Computed values

C2H4N4S [P21/c] was studied in r2SCAN+rVV10, where its electron effective mass for density of states calculations equals 6.0 m_0, its N$_c$ at room temperature equals 3.7e+20 per cm³, its energy separation to the next conduction band equals 0.00 eV, its m$_h$* equals 5.3 m_0, its effective hole mass for density of states calculations equals 6.2 m_0 and its hole effective density of states (Nv) at room temperature equals 3.9e+20 per cm³.